compound & symmetry & functional & remark & formation energy [eV per atom] \\
\hline
LaGeAl₃ & I4mm & PBEsol+D3(BJ) & - & -0.42 \\
Ba₂Bi₂O₂Te₃ & C2/m & PBEsol & - & -1.41 \\
Y₃CuS₆ & P1̄ & MACE-MPA-0 (machine-learned potential) & - & -1.49 \\
MgZnTe₂ & P4̄m2 & LAK & doubtful: it includes the strain energy of another functional's geometry & -0.78 \\
Sr₂Zn₄AlInSi₂ & C2 & PBEsol & - & -0.32 \\
HfTiVSi6 & Cm & N12 & - & -0.61 \\
Cu₂InGaS₄ & I4̄2m & PBEsol & - & -0.57 \\
K₂SrLa₃Ca₆ & I4mm & PBEsol & - & 0.15 \\